Computed values

With HSE, we obtain for the (010) surface of Sn2GeSi (P21/m) (6.4 Å film, hydrogen-capped) an electron affinity (EA) of 3.13 eV.

With HISS, we obtain for an atomically thin sheet of monoclinic Ge₈S₃Se₃Te₂ (Cm) (2 layers) (remark: doubtful) an electron affinity (EA) of 3.33 eV.

With WC, we obtain for the (010) face of monoclinic Ca₂ZnNAs (P2₁/m) (7.6 Å film) an electron affinity (EA) of 2.21 eV.

With HLE17, we obtain for the (110) face of tetragonal SrAuAs (strontium gold arsenide) (I4₁md) (6.2 Å film) an electron affinity (EA) of 3.65 eV.

With HSE, we obtain for the (001) surface of ZnTa2O6 (P42/mnm) (4.6 Å film) an electron affinity (EA) of 6.71 eV.

With r²SCAN+D3(BJ), we obtain for the (100) surface of CaTaNO2 (I4/mcm) (8.1 Å film) an electron affinity (EA) of 3.21 eV.

Calculations on an atomically thin sheet of rhombohedral HfZrVS₆ (hafnium zirconium vanadium sulfide) (R3) (2 layers) with HSE06+D3(BJ) (remark: doubtful) yield an electron affinity (EA) of 5.91 eV.

Calculations on an atomically thin sheet of monoclinic RhGaSe₃ (rhodium gallium selenide) (P2₁/m) (1 layer) with rVV10 yield an electron affinity (EA) of 4.90 eV.